We ran DFT (r2SCAN) on LaMgZn17 (space group R3m) and found that its single-crystal elastic constant C11 is 147 GPa, its single-crystal elastic constant C12 is 56.1 GPa, its single-crystal elastic constant C13 is 51.4 GPa, its single-crystal elastic constant C33 is 130 GPa, its single-crystal elastic constant C44 is 43.5 GPa and its single-crystal elastic constant C14 is 1.6 GPa. When BiIrTe (space group P2<sub>1</sub>3) is calculated with DFT (r2SCAN), the G is 74.6 GPa, the Young's modulus of elasticity is 185 GPa, the Poisson's ratio (μ) is 0.24, the mass density is 12.4 g cm⁻³, the hydrostatic bulk modulus is 120 GPa and the A^U is 0.14. In experiments on BiIrTe (pyrite type, Pa-3), the density is 12.79 g/cm³ (298 K, X-ray density). We ran hybrid DFT (HSE06) on BiInSe2 (space group C2/m) and found that its computed band-gap energy is 0.00 eV. We ran r²SCAN+rVV10 on ErPuI<sub>6</sub> (space group R-3) and found that its conduction-band effective mass along c is 38 mₑ.